An In atom (bonded to 5 O; 3.45 Å from the defect) at interstitial H (charge -1; as H on metal; nearest metals In at 1.8 Å, In at 2.1 Å, Zn at 2.9 Å, In at 3.4 Å and In at 3.5 Å) in low-density non-crystalline InGaZnO$_{4}$ (mass density 5.53 g/cm³) was studied in r2SCAN (remark: not checked against measurements; a learned potential made the glass; usually not the lowest form at this charge; without the cell's charged background, about 0.2 eV higher per unit of positive charge; with the core hole its sign may differ), where its initial-state In 1s binding-energy shift (relative to its element's mean in the defect-free film) equals -0.41 eV and its initial-state In 1s binding-energy shift (relative to the same atom without the defect) equals -0.12 eV.